Relaxed structures from a DFT study of aniline adsorbed on amorphous Si3N4 with 4.3 F and 4.3 NH per nm²

They can include metastable forms and reference structures, such as a clean host or a free molecule. Learned potentials proposed many of the starting structures, and made any amorphous part.

A slab (C6F5H25N42Si31), relaxed in r2SCAN+rVV10 with the first 39 atoms held:
109
Lattice="10.7284 0 0 0.5929 10.8538 0 0 0 30" pbc="T T F"
H 2.188 4.547 5
H 5.754 2.33 5.18
H 10.494 4.261 5.169
H 3.997 7.335 5.398
H 6.981 8.052 5.417
H 3.483 2.948 5.589
H 6.258 10.457 5.727
H 5.228 4.859 5.786
Si 1.007 4.577 5.898
H 1.956 8.568 6.009
H 10.335 1.802 6.179
N 3.734 6.919 6.282
Si 5.192 1.868 6.478
N 3.711 2.662 6.536
N 8.811 6.255 6.483
H 2.967 10.382 6.474
N 5.474 0.144 6.553
H 8.732 0.884 6.606
H 11.187 8.916 6.608
N 0.959 6.191 6.706
Si 7.428 7.49 6.714
N 8.138 0.096 6.828
Si 4.791 5.75 6.882
Si 2.231 7.385 6.867
N 10.335 8.554 7.019
N 1.193 3.546 7.276
Si 10.277 6.88 7.401
N 3.258 10.443 7.433
Si 10.619 2.415 7.501
N 6.178 6.616 7.522
Si 6.697 0.455 7.707
N 6.376 2.136 7.84
Si 2.889 3.427 7.774
Si 9.291 9.658 7.783
Si 8.696 4.95 7.914
N 7.897 8.588 7.904
N 9.094 3.269 7.985
N 3.942 4.813 8.137
N 2.371 7.853 8.543
Si 2.257 0.803 8.61
N 0.537 1.137 8.575
Si 3.466 9.269 8.649
Si 7.492 3.036 8.816
N 9.787 5.967 8.789
N 7.27 4.745 8.887
N 3.08 2.273 9
N 4.973 8.646 9.008
Si 6.625 8.928 9.016
Si 6.41 6.202 9.213
N 7.119 10.533 9.348
N 9.686 10.473 9.318
Si 3.92 5.091 9.828
N 3.395 10.578 9.807
Si 10.566 0.211 9.933
Si 1.974 7.092 10.117
N 6.996 7.615 10.105
N 5.005 6.286 10.234
N 2.299 5.345 10.29
N 7.771 2.445 10.418
Si 10.029 5.755 10.449
Si 8.45 10.296 10.499
Si 3.64 2.455 10.63
N 4.645 3.793 10.643
Si 4.719 7.952 10.636
N 11.109 7.054 10.734
N 10.488 4.107 10.807
N 1.009 9.683 10.751
N 3.052 8.001 11.143
N 4.717 1.252 11.21
Si 9.415 2.751 11.212
N 10.454 1.36 11.262
Si 1.418 4.25 11.337
N 8.969 8.838 11.344
Si 4.293 10.713 11.28
Si 10.653 8.561 11.443
Si 6.432 1.715 11.454
N 8.705 6.015 11.514
Si 7.936 7.507 11.501
N 2.193 2.717 11.569
H 4.968 4.089 11.557
N 5.189 9.285 11.694
N 7.265 0.286 11.866
H 6.139 9.516 11.96
Si 2.174 9.249 12.13
Si 1.244 1.407 12.209
N 2.296 0.019 12.346
H 8.622 5.388 12.303
F 6.316 2.707 12.7
F 8.96 3.048 12.714
H 7.693 0.129 12.767
F 1.331 4.941 12.773
F 7.067 7.579 12.841
N 0.744 8.7 12.952
H 4.912 6.642 13.206
H 4.265 8.891 13.466
H 0.782 7.945 13.624
F 0.771 1.805 13.672
N 3.325 8.689 13.821
C 4.133 6.383 13.912
H 4.733 4.33 14.058
C 4.036 5.087 14.401
C 3.253 7.362 14.363
H 3.082 9.393 14.512
C 3.06 4.761 15.334
C 2.294 7.046 15.319
H 2.972 3.745 15.698
H 1.632 7.819 15.697
C 2.197 5.745 15.797
H 1.441 5.502 16.534

A slab (C6F5H25N42Si31), relaxed in r2SCAN+rVV10 with the first 39 atoms held:
109
Lattice="10.7284 0 0 0.5929 10.8538 0 0 0 30" pbc="T T F"
H 2.188 4.547 5
H 5.754 2.33 5.18
H 10.494 4.261 5.169
H 3.997 7.335 5.398
H 6.981 8.052 5.417
H 3.483 2.948 5.589
H 6.258 10.457 5.727
H 5.228 4.859 5.786
Si 1.007 4.577 5.898
H 1.956 8.568 6.009
H 10.335 1.802 6.179
N 3.734 6.919 6.282
Si 5.192 1.868 6.478
N 3.711 2.662 6.536
N 8.811 6.255 6.483
H 2.967 10.382 6.474
N 5.474 0.144 6.553
H 8.732 0.884 6.606
H 11.187 8.916 6.608
N 0.959 6.191 6.706
Si 7.428 7.49 6.714
N 8.138 0.096 6.828
Si 4.791 5.75 6.882
Si 2.231 7.385 6.867
N 10.335 8.554 7.019
N 1.193 3.546 7.276
Si 10.277 6.88 7.401
N 3.258 10.443 7.433
Si 10.619 2.415 7.501
N 6.178 6.616 7.522
Si 6.697 0.455 7.707
N 6.376 2.136 7.84
Si 2.889 3.427 7.774
Si 9.291 9.658 7.783
Si 8.696 4.95 7.914
N 7.897 8.588 7.904
N 9.094 3.269 7.985
N 3.942 4.813 8.137
N 2.371 7.853 8.543
Si 2.265 0.798 8.619
N 0.54 1.136 8.562
Si 3.483 9.264 8.639
Si 7.497 3.032 8.816
N 9.798 5.956 8.79
N 7.269 4.739 8.883
N 3.083 2.269 9.002
N 4.978 8.64 9.034
Si 6.638 8.916 9.035
Si 6.417 6.197 9.21
N 7.102 10.53 9.342
N 9.642 10.504 9.319
Si 3.922 5.1 9.826
N 3.421 10.565 9.815
Si 10.522 0.253 9.895
Si 1.955 7.074 10.11
N 7.059 7.576 10.06
N 5.006 6.295 10.24
N 2.294 5.342 10.281
N 7.795 2.446 10.417
Si 10.022 5.747 10.457
Si 8.419 10.326 10.521
Si 3.66 2.457 10.63
N 4.643 3.806 10.635
Si 4.69 7.947 10.645
N 0.949 9.68 10.637
N 11.095 7.055 10.747
N 10.498 4.105 10.83
N 4.746 1.272 11.223
Si 9.423 2.74 11.23
N 3.024 7.998 11.151
N 10.483 1.357 11.257
Si 1.43 4.244 11.345
Si 4.376 10.708 11.276
Si 10.626 8.562 11.445
N 8.942 8.851 11.387
Si 6.465 1.749 11.489
H 5 4.089 11.54
N 8.713 6.015 11.529
Si 7.912 7.496 11.5
N 2.211 2.711 11.569
N 5.272 9.274 11.623
N 7.374 0.386 11.887
Si 2.126 9.36 11.865
Si 1.275 1.4 12.202
H 8.611 5.384 12.312
N 2.921 10.842 12.318
F 6.313 2.833 12.645
H 5.572 9.167 12.587
F 8.987 3.03 12.738
F 1.4 4.936 12.784
F 6.988 7.478 12.801
H 7.917 10.746 12.772
N 0.855 8.771 12.896
H 0.991 8.026 13.567
F 0.802 1.786 13.668
H 10.418 10.228 14.446
H 9.664 1.03 14.676
N 9.315 0.114 14.911
H 8.558 8.684 14.856
C 7.934 9.569 14.939
H 6.115 8.451 14.998
C 6.552 9.443 15.013
C 8.541 10.834 14.982
C 7.118 1.107 15.105
H 7.569 2.093 15.121
C 5.736 10.566 15.107
C 5.741 0.97 15.156
H 5.125 1.859 15.228
H 4.658 10.467 15.16

A slab (C6F5H25N42Si31), relaxed in r2SCAN+rVV10 with the first 39 atoms held:
109
Lattice="10.7284 0 0 0.5929 10.8538 0 0 0 30" pbc="T T F"
H 2.188 4.547 5
H 5.754 2.33 5.18
H 10.494 4.261 5.169
H 3.997 7.335 5.398
H 6.981 8.052 5.417
H 3.483 2.948 5.589
H 6.258 10.457 5.727
H 5.228 4.859 5.786
Si 1.007 4.577 5.898
H 1.956 8.568 6.009
H 10.335 1.802 6.179
N 3.734 6.919 6.282
Si 5.192 1.868 6.478
N 3.711 2.662 6.536
N 8.811 6.255 6.483
H 2.967 10.382 6.474
N 5.474 0.144 6.553
H 8.732 0.884 6.606
H 11.187 8.916 6.608
N 0.959 6.191 6.706
Si 7.428 7.49 6.714
N 8.138 0.096 6.828
Si 4.791 5.75 6.882
Si 2.231 7.385 6.867
N 10.335 8.554 7.019
N 1.193 3.546 7.276
Si 10.277 6.88 7.401
N 3.258 10.443 7.433
Si 10.619 2.415 7.501
N 6.178 6.616 7.522
Si 6.697 0.455 7.707
N 6.376 2.136 7.84
Si 2.889 3.427 7.774
Si 9.291 9.658 7.783
Si 8.696 4.95 7.914
N 7.897 8.588 7.904
N 9.094 3.269 7.985
N 3.942 4.813 8.137
N 2.371 7.853 8.543
Si 2.264 0.799 8.618
N 0.54 1.137 8.562
Si 3.483 9.263 8.638
Si 7.497 3.033 8.814
N 9.798 5.957 8.79
N 7.269 4.739 8.882
N 3.082 2.269 9.003
N 4.98 8.643 9.034
Si 6.64 8.917 9.038
Si 6.419 6.198 9.21
N 7.106 10.531 9.347
N 9.645 10.502 9.318
Si 3.924 5.099 9.826
N 3.42 10.566 9.813
Si 10.523 0.254 9.896
Si 1.956 7.071 10.11
N 7.061 7.576 10.064
N 5.008 6.295 10.241
N 2.296 5.34 10.283
N 7.794 2.449 10.414
Si 10.023 5.749 10.456
Si 8.425 10.325 10.524
Si 3.66 2.454 10.632
N 4.643 3.803 10.635
Si 4.692 7.949 10.645
N 0.954 9.682 10.637
N 11.097 7.055 10.743
N 10.501 4.106 10.825
N 3.026 7.993 11.149
N 4.75 1.268 11.222
Si 9.424 2.742 11.229
N 10.482 1.359 11.259
Si 1.431 4.24 11.343
Si 4.382 10.701 11.267
Si 10.633 8.563 11.448
N 8.948 8.851 11.387
Si 6.471 1.746 11.484
H 5.005 4.086 11.538
N 8.715 6.018 11.531
Si 7.917 7.5 11.503
N 2.211 2.706 11.573
N 5.274 9.269 11.628
N 7.386 0.389 11.887
Si 2.131 9.357 11.863
Si 1.274 1.393 12.209
H 8.608 5.376 12.305
N 2.931 10.837 12.322
F 6.308 2.823 12.647
H 5.459 9.157 12.631
F 8.98 3.058 12.728
F 1.402 4.931 12.785
F 7.011 7.492 12.822
H 7.998 10.774 12.786
N 0.868 8.762 12.889
H 0.994 8.022 13.567
F 0.804 1.767 13.676
N 5.651 9.358 14.713
H 8.19 8.562 14.795
C 8.062 9.631 14.92
C 6.772 10.172 14.935
H 5.79 8.392 14.971
H 10.163 10.029 14.997
C 9.171 10.46 15.047
C 6.026 0.699 15.087
H 5.03 1.131 15.082
H 4.796 9.724 15.106
C 8.423 0.979 15.2
C 7.141 1.514 15.224
H 9.291 1.622 15.268
H 7.004 2.584 15.322

A slab (C6F5H25N42Si31), relaxed in r2SCAN+rVV10 with the first 39 atoms held:
109
Lattice="10.7284 0 0 0.5929 10.8538 0 0 0 30" pbc="T T F"
H 2.188 4.547 5
H 5.754 2.33 5.18
H 10.494 4.261 5.169
H 3.997 7.335 5.398
H 6.981 8.052 5.417
H 3.483 2.948 5.589
H 6.258 10.457 5.727
H 5.228 4.859 5.786
Si 1.007 4.577 5.898
H 1.956 8.568 6.009
H 10.335 1.802 6.179
N 3.734 6.919 6.282
Si 5.192 1.868 6.478
N 3.711 2.662 6.536
N 8.811 6.255 6.483
H 2.967 10.382 6.474
N 5.474 0.144 6.553
H 8.732 0.884 6.606
H 11.187 8.916 6.608
N 0.959 6.191 6.706
Si 7.428 7.49 6.714
N 8.138 0.096 6.828
Si 4.791 5.75 6.882
Si 2.231 7.385 6.867
N 10.335 8.554 7.019
N 1.193 3.546 7.276
Si 10.277 6.88 7.401
N 3.258 10.443 7.433
Si 10.619 2.415 7.501
N 6.178 6.616 7.522
Si 6.697 0.455 7.707
N 6.376 2.136 7.84
Si 2.889 3.427 7.774
Si 9.291 9.658 7.783
Si 8.696 4.95 7.914
N 7.897 8.588 7.904
N 9.094 3.269 7.985
N 3.942 4.813 8.137
N 2.371 7.853 8.543
Si 2.269 0.8 8.616
N 0.545 1.141 8.562
Si 3.481 9.264 8.64
Si 7.494 3.034 8.818
N 9.794 5.96 8.792
N 7.269 4.74 8.883
N 3.088 2.27 9.002
N 4.979 8.648 9.037
Si 6.639 8.915 9.036
Si 6.416 6.199 9.213
N 7.105 10.531 9.345
N 9.646 10.518 9.31
Si 3.928 5.09 9.831
N 3.423 10.57 9.811
Si 10.527 0.256 9.891
Si 1.954 7.072 10.107
N 7.056 7.577 10.066
N 5.002 6.297 10.232
N 2.296 5.34 10.284
N 7.783 2.452 10.424
Si 10.013 5.755 10.46
Si 8.428 10.327 10.511
Si 3.662 2.46 10.63
Si 4.684 7.945 10.644
N 0.96 9.679 10.617
N 4.647 3.808 10.667
N 11.097 7.054 10.748
N 10.49 4.107 10.82
N 3.019 8.002 11.138
N 4.747 1.269 11.225
Si 9.419 2.742 11.233
N 10.48 1.359 11.256
Si 1.42 4.236 11.323
Si 4.374 10.705 11.269
Si 10.633 8.57 11.436
N 8.955 8.858 11.363
Si 6.465 1.745 11.489
N 8.706 6.025 11.536
Si 7.917 7.514 11.504
N 2.208 2.71 11.568
H 4.845 4.129 11.622
N 5.265 9.268 11.634
N 7.383 0.381 11.884
Si 2.128 9.364 11.859
Si 1.269 1.397 12.207
H 8.611 5.4 12.325
N 2.926 10.844 12.316
H 5.416 9.092 12.624
F 6.333 2.733 12.731
F 8.984 3.051 12.734
F 1.377 4.914 12.782
F 7.043 7.581 12.831
H 7.961 10.738 12.762
N 0.85 8.801 12.879
H 0.928 8.14 13.638
F 0.808 1.788 13.67
H 3.275 4.411 13.671
N 4.267 4.603 13.722
H 2.788 6.771 13.689
H 4.779 3.806 14.071
C 3.705 6.895 14.252
C 4.572 5.804 14.367
C 4.025 8.111 14.841
H 3.336 8.946 14.757
C 5.758 5.955 15.09
H 6.435 5.112 15.186
C 5.212 8.263 15.551
C 6.069 7.174 15.674
H 5.455 9.209 16.02
H 6.994 7.274 16.23
